Computed values

Formula, Case, Functional, Remark, Result
reaction RuO(cymene)* → RuO* + cymene* on Ru(0001), cymene: p-cymene, harmonic transition-state theory on r2SCAN+rVV10//rev-vdW-DF2, "the same calculation in rev-vdW-DF2 missed its lab check on barriers; only an estimate, as no saddle converged", "log10 of the forward rate constant in s⁻¹ (200 °C) -1.7; log10 of the forward rate constant in s⁻¹ (300 °C) 1.0; log10 of the forward rate constant in s⁻¹ (400 °C) 2.8; log10 of the backward rate constant in s⁻¹ (300 °C, per site at unit coverages) -3.1"
ring-opening step cyclo[CCCH2CHCCCHCH2]* -> CCHCH2CCCH2CHC* on the Ir(211) surface, -, harmonic transition-state theory on rev-vdW-DF2, this method missed its lab check on barriers, log10 of the forward rate constant in s⁻¹ (200 °C) 3.9; log10 of the forward rate constant in s⁻¹ (300 °C) 5.6; log10 of the forward rate constant in s⁻¹ (400 °C) 6.8; log10 of the backward rate constant in s⁻¹ (300 °C) 3.4
reaction Mo(N(CH3)2)4* + O* → Mo(CH3NCH2)(N(CH3)2)3* + OH* on Mo(110) precovered with 9.1 O per nm², 1.75 nm² surface supercell, harmonic transition-state theory on optB88-vdW//rev-vdW-DF2, "the same calculation in rev-vdW-DF2 missed its lab check on clean surfaces' barriers; may be too fast, as any rise to the separated fragments isn't counted", "log10 of the forward rate constant in s⁻¹ (200 °C, per site at unit coverages) 0.8; log10 of the forward rate constant in s⁻¹ (300 °C, per site at unit coverages) 2.9; log10 of the forward rate constant in s⁻¹ (400 °C, per site at unit coverages) 4.4"
TiBr4* + H* → TiBr3* + HBr* on the Si-terminated C49-TiSi2(021) surface (lattice parameters a < c < b), -, harmonic transition-state theory on r2SCAN+rVV10//rev-vdW-DF2, "the same calculation in rev-vdW-DF2 missed its lab check on barriers; probably too high; only an estimate, as no saddle converged", "log10 of the forward rate constant in s⁻¹ (200 °C, per site at unit coverages) 6.6; log10 of the forward rate constant in s⁻¹ (300 °C, per site at unit coverages) 8.0; log10 of the forward rate constant in s⁻¹ (400 °C, per site at unit coverages) 9.0"
reaction Al(N(CH3)2)3Cl* → Al(N(CH3)2)2Cl* + N(CH3)2* on Al-terminated γ-TiAl(110), -, harmonic transition-state theory on RPBE//rev-vdW-DF2, -, "log10 of the forward rate constant in s⁻¹ (200 °C) 7.5; log10 of the forward rate constant in s⁻¹ (300 °C) 8.5; log10 of the forward rate constant in s⁻¹ (400 °C) 9.2; log10 of the backward rate constant in s⁻¹ (300 °C, per site at unit coverages) 1.6"
RuHF4* + H* → RuF4* + H2* on Al-terminated RuAl(100), -, harmonic transition-state theory on r2SCAN+rVV10//rev-vdW-DF2, the same calculation in rev-vdW-DF2 missed its lab check on barriers, "log10 of the forward rate constant in s⁻¹ (200 °C, per site at unit coverages) -4.3; log10 of the forward rate constant in s⁻¹ (300 °C, per site at unit coverages) -1.3; log10 of the forward rate constant in s⁻¹ (400 °C, per site at unit coverages) 0.8; log10 of the backward rate constant in s⁻¹ (300 °C, per site at unit coverages) -4.6"
the reaction CH3NH2* → CH3NH* + H* on Al/Rh-terminated RhAl(110), -, harmonic transition-state theory on r2SCAN+rVV10//rev-vdW-DF2, the same calculation in rev-vdW-DF2 missed its lab check on barriers, "log10 of the forward rate constant in s⁻¹ (200 °C) 2.8; log10 of the forward rate constant in s⁻¹ (300 °C) 4.5; log10 of the forward rate constant in s⁻¹ (400 °C) 5.8; log10 of the backward rate constant in s⁻¹ (300 °C, per site at unit coverages) 2.3; log10 of the reaction probability per collision from the gas (300 °C) -2.5"
the reaction Al(N(CH3)2)Br* → AlBr* + N(CH3)2* on Al-terminated Al3Ta(110), -, harmonic transition-state theory on rev-vdW-DF2, this method missed its lab check on barriers, log10 of the forward rate constant in s⁻¹ (200 °C) 1.3; log10 of the forward rate constant in s⁻¹ (300 °C) 3.4; log10 of the forward rate constant in s⁻¹ (400 °C) 4.9